amorphous SiO₂ with a methylated surface, used as a model of SiOCH, having 2.8 Si-CH₃ and 1.4 OH per square nanometer, reaction O-H* + SiH(NMe2)3 → O-SiH(NMe2)2* + HNMe2 (SiH(NMe2)3 = tris(dimethylamino)silane), 1.45 nm² cell, gas at 10 Pa by transition-state theory on rev-vdW-DF2//r2SCAN+rVV10 (remark: this method missed its lab check on sticking probabilities; one patch of a glass that a learned potential made; the slab may have a lower form) -> base-10 logarithm of the reverse rate coefficient in s⁻¹ at 250 °C 1.7
amorphous MoO₃ slab with a surface OH density of 4.1 per nm², modeling the native oxide on molybdenum, reaction MoCl5 → MoCl4* + Cl* at a full inhibitor layer of bis(dimethylamino)dimethylsilane (bound by SiMe2(NMe2)2 + H* → SiC4H12N* + C2H7N; 2.0 per nm²), less one molecule per cell,, 1.46 nm² cell by r2SCAN+rVV10 (remark: not checked against measurements; a surface atom is drawn up, over an unknown barrier; one patch of a glass that a learned potential made; the reference layer relaxed to a lower form) -> E(adsorbed products) − E(separated reactants) -1.19 eV
β-Si3N4(0001) with 6.0 Si-H and 6.0 NH per nm², reaction Si-H* + HfCp(NMe2)3 → Si-NMe2* + HfH(C5H5)(NMe2)2 (HfCp(NMe2)3 = (cyclopentadienyl)tris(dimethylamido)hafnium), 1.50 nm² cell, gas at 10 Pa by transition-state theory on rev-vdW-DF2//r2SCAN+rVV10 (remark: this method missed its lab check on sticking probabilities; with estimated vibrations) -> log10 of the first-order rate constant for reaction of the adsorbed species, in s⁻¹, at 250 °C -7.5
amorphous HfO₂ with no terminating surface groups, reaction Ru(dmbd)(CO)3 → RuC9H10O3* (in which its C bonds to the surface's O; Ru(dmbd)(CO)3 = tricarbonyl(2,3-dimethylbutadiene)ruthenium), 1.19 nm² cell, gas at 10 Pa by transition-state theory on HSE06-D3(BJ)//r2SCAN+rVV10 (remark: r2SCAN+rVV10 missed its lab check on sticking probabilities; one patch of a glass that a learned potential made) -> Arrhenius Ea of the reaction from the adsorbed state at 250 °C 0.69 eV, log10 of the first-order rate constant for reaction of the adsorbed species, in s⁻¹, at 250 °C 5.1, base-10 logarithm of the reverse rate coefficient in s⁻¹ at 250 °C 4.5, log10 of the one-way (forward) rate per site in s⁻¹ at 250 °C, with no reverse reaction 2.5
bare Ru(0001), reaction RuO4 → RuO3* + O* at a full inhibitor layer of butanoic acid (bound by nPrCOOH → C4H7O2* + ½ H2; 6.3 per nm²), less one molecule per cell,, 1.57 nm² cell, gas at 10 Pa by transition-state theory on optB88-vdW//r2SCAN+rVV10 (remark: not checked against measurements; from a constrained structure, not a true saddle; the adsorbed precursor is ionized, so this holds only at about one per cell; the inhibitors move aside, over an unknown barrier; the rate leaves out the wait in a deeper state, so may be far too fast; the top may be a constrained point on the way into the layer; with estimated vibrations) -> Arrhenius Ea of the reaction from the adsorbed state at 250 °C 0.83 eV, log10 of the first-order rate constant for reaction of the adsorbed species, in s⁻¹, at 250 °C 4.0
O-terminated TiN(111) with 1 ML O on the sites of the next N layer and H on 1/3 of the O atoms, reaction Ru(C6H6)(chd) → C12H13Ru* + H* (by C-H scission; Ru(C6H6)(chd) = (benzene)(1,3-cyclohexadiene)ruthenium), 0.93 nm² cell by RPBE//r2SCAN+rVV10 (remark: not checked against measurements; other bonds change too) -> E(adsorbed products) − E(separated reactants) 2.73 eV
bare Mo(110), reaction InMe3 → InMe2* + Me* (InMe3 = trimethylindium) at a full inhibitor layer of butanethiol (bound by BuSH → C4H9S* + ½ H2; 5.9 per nm²), 1.54 nm² cell, gas at 10 Pa by transition-state theory on rev-vdW-DF2//r2SCAN+rVV10 (remark: not checked against measurements; from a constrained structure, not a true saddle; the inhibitors move aside, over an unknown barrier; the top may be a constrained point on the way into the layer; with estimated vibrations) -> Arrhenius Ea of the reaction from the adsorbed state at 250 °C 2.62 eV, log10 of the first-order rate constant for reaction of the adsorbed species, in s⁻¹, at 250 °C -13.2, base-10 logarithm of the reverse rate coefficient in s⁻¹ at 250 °C 5.5, log10 of the one-way (forward) rate per site in s⁻¹ at 250 °C, with no reverse reaction -22.8
hydroxylated monoclinic ZrO2(-111), with 4.5 bridging OH per nm², carrying the product of O-H* + MoO2(acac)2 → O-MoO2(acac)* + Hacac, H2 adsorbed, 1.33 nm² cell, gas at 10 Pa by transition-state theory on HSE06-D3(BJ)//r2SCAN+rVV10 (remark: not checked against measurements) -> log10(equilibrium coverage) of the molecularly adsorbed species at 250 °C, as a fraction of sites and with reactions neglected -7.6
bare (110) face of tungsten, H2O adsorbed on a full inhibitor layer of pyrrole (bound by pyrrole → C4H4N* + ½ H2; 4.7 per nm²), 1.48 nm² cell by r2SCAN+rVV10 -> change in the cell's dipole moment on adsorption (positive if its positive end points outward) -0.02 e Å, work function change ΔΦ on adsorption 0.02 eV, zero-point vibrational energy correction to E_ads 0.07 eV, entropy change on adsorption (harmonic approximation, 250 °C, 1 bar) -127 J/(mol K)
bare (111) face of copper, reaction Si2Cl6 → Si(SiCl3)Cl2* + Cl* at a full inhibitor layer of aniline (bound by aniline → C6H6N* + ½ H2; 5.4 per nm²), 1.48 nm² cell, gas at 10 Pa by transition-state theory on r2SCAN+rVV10 (remark: not checked against measurements; a surface atom is drawn up, over an unknown barrier; from a constrained structure, not a true saddle; its electronic state is in doubt; with estimated vibrations) -> log10 A (s⁻¹), reaction from the adsorbed state, 400 °C 13.0, log10 of the first-order rate constant for reaction of the adsorbed species, in s⁻¹, at 400 °C -10.0
dimerized Si(100) (2×1) with one Si-Cl bond on every dimer atom vs. a-SiO₂ with [OH] = 4.1 nm⁻², initial uptake of MoOCl4 with no inhibitor, precursor at 10 Pa by transition-state theory on r2SCAN+rVV10 (no better than guessing on published processes) (remark: this method missed its lab check on sticking probabilities; first steps on ideal surfaces, not a film's selectivity; one patch of a glass that a learned potential made; the limits are for a further step that takes 1 s or no time; the slab has a lower form; this approach missed its lab check on selectivity; uptake on Cl-terminated Si may be too low) -> lower bound on log10 of the uptake rate on chlorine-terminated silicon relative to SiO₂ at 250 °C -15.9, lower bound on log10 of the uptake rate on chlorine-terminated silicon relative to SiO₂ at 400 °C -15.2, lower bound on log10 of the uptake rate on chlorine-terminated silicon relative to SiO₂ at 550 °C -14.5, upper limit at 250 °C of log10(uptake rate on Cl-terminated Si / uptake rate on SiO₂) -10.5, upper limit at 400 °C of log10(uptake rate on Cl-terminated Si / uptake rate on SiO₂) -8.4, upper limit at 550 °C of log10(uptake rate on Cl-terminated Si / uptake rate on SiO₂) -6.8
hydroxyl-covered wurtzite ZnO(0001) (bridging OH coverage 5.6 nm⁻²), reaction O-[C3H9Si]* + MoO2Cl2 → O-MoOCl2(O[C3H9Si])* at a full inhibitor layer of (dimethylamino)trimethylsilane (bound by SiMe3(NMe2) + H* → SiC3H9* + C2H7N; 2.8 per nm²), 1.44 nm² cell, gas at 10 Pa by transition-state theory on rev-vdW-DF2//r2SCAN+rVV10 (remark: not checked against measurements; from a constrained structure, not a true saddle; other bonds change too; the polar slab has an unscreened field; the top may be a constrained point on the way into the layer; with estimated vibrations) -> Arrhenius Ea of the reaction from the adsorbed state at 400 °C 1.27 eV, log10 of the first-order rate constant for reaction of the adsorbed species, in s⁻¹, at 400 °C 1.7, base-10 logarithm of the reverse rate coefficient in s⁻¹ at 400 °C -3.3, log10 of the probability of reaction per gas-surface collision at 400 °C -14.1